Computed values

Crystal & Symmetry & Functional & Result \\
\hline
Pd3Au & Imm2 & r²SCAN & plasma frequency 5.18 eV; rms Fermi velocity 4.02 ×10⁵ m/s; resistivity times mean free path 9.01 ×10⁻¹⁶ Ω m²; lowest plasma frequency 4.69 eV; highest plasma frequency 5.69 eV; resistivity times mean free path along best axis 7.40 ×10⁻¹⁶ Ω m² \\
TiTcRhSn & #216 & r²SCAN & plasma frequency 0.38 eV; rms Fermi velocity 2.29 ×10⁵ m/s; resistivity times mean free path 964 ×10⁻¹⁶ Ω m² \\
ScTi$_{2}$Zn$_{6}$ & #191 & r²SCAN & plasma frequency 3.90 eV; rms Fermi velocity 4.16 ×10⁵ m/s; resistivity times mean free path 14.2 ×10⁻¹⁶ Ω m²; lowest plasma frequency 2.95 eV; highest plasma frequency 5.30 eV; resistivity times mean free path along best axis 7.66 ×10⁻¹⁶ Ω m² \\
SrY$_{2}$Ag$_{3}$ & #123 & r²SCAN & plasma frequency 4.58 eV; rms Fermi velocity 5.47 ×10⁵ m/s; resistivity times mean free path 13.6 ×10⁻¹⁶ Ω m²; lowest plasma frequency 3.51 eV; highest plasma frequency 5.04 eV; resistivity times mean free path along best axis 11.5 ×10⁻¹⁶ Ω m² \\
Ca2Au3In4 & Pnma & r²SCAN & plasma frequency 3.37 eV; rms Fermi velocity 4.95 ×10⁵ m/s; resistivity times mean free path 23.5 ×10⁻¹⁶ Ω m²; lowest plasma frequency 2.90 eV; highest plasma frequency 4.06 eV; resistivity times mean free path along best axis 16.8 ×10⁻¹⁶ Ω m² \\
Y$_{2}$Sc$_{3}$S$_{4}$ & #164 & r²SCAN & plasma frequency 2.91 eV; rms Fermi velocity 3.20 ×10⁵ m/s; resistivity times mean free path 20.2 ×10⁻¹⁶ Ω m²; lowest plasma frequency 2.62 eV; highest plasma frequency 3.42 eV; resistivity times mean free path along best axis 15.3 ×10⁻¹⁶ Ω m² \\
CaRh6Ge3Si & P-6m2 & r²SCAN & plasma frequency 3.24 eV; rms Fermi velocity 3.82 ×10⁵ m/s; resistivity times mean free path 20.4 ×10⁻¹⁶ Ω m²; lowest plasma frequency 3.17 eV; highest plasma frequency 3.36 eV; resistivity times mean free path along best axis 20.4 ×10⁻¹⁶ Ω m² \\
ZrNbAl$_{6}$ & #123 & r²SCAN & plasma frequency 2.92 eV; rms Fermi velocity 4.98 ×10⁵ m/s; resistivity times mean free path 30.6 ×10⁻¹⁶ Ω m²; lowest plasma frequency 2.52 eV; highest plasma frequency 3.10 eV; resistivity times mean free path along best axis 27.6 ×10⁻¹⁶ Ω m² \\
Fe2NiP & I-4 & r²SCAN & plasma frequency 2.24 eV; rms Fermi velocity 2.14 ×10⁵ m/s; resistivity times mean free path 26.5 ×10⁻¹⁶ Ω m²; lowest plasma frequency 1.75 eV; highest plasma frequency 2.99 eV; resistivity times mean free path along best axis 17.2 ×10⁻¹⁶ Ω m² \\
Sc3Zn11 & Immm & r²SCAN & plasma frequency 4.08 eV; rms Fermi velocity 4.68 ×10⁵ m/s; resistivity times mean free path 15.3 ×10⁻¹⁶ Ω m²; lowest plasma frequency 3.46 eV; highest plasma frequency 4.82 eV; resistivity times mean free path along best axis 12.1 ×10⁻¹⁶ Ω m² \\
Mg3CrAu12 & P4/mmm & r²SCAN & plasma frequency 6.49 eV; rms Fermi velocity 9.55 ×10⁵ m/s; resistivity times mean free path 11.6 ×10⁻¹⁶ Ω m²; lowest plasma frequency 6.26 eV; highest plasma frequency 6.60 eV; resistivity times mean free path along best axis 11.4 ×10⁻¹⁶ Ω m² \\
Nb$_{2}$Mn$_{5}$AlB$_{2}$ & #127 & r²SCAN & plasma frequency 2.72 eV; rms Fermi velocity 3.01 ×10⁵ m/s; resistivity times mean free path 24.3 ×10⁻¹⁶ Ω m²; lowest plasma frequency 1.87 eV; highest plasma frequency 3.89 eV; resistivity times mean free path along best axis 13.3 ×10⁻¹⁶ Ω m² \\